Formula; Symmetry; Functional; Surface energy per unit area [J m-2]
Nb10O23(001) surface; No. 12; r2SCAN; 0.6
GeHfO6Sr2(211) surface; No. 225; r2SCAN; 1.5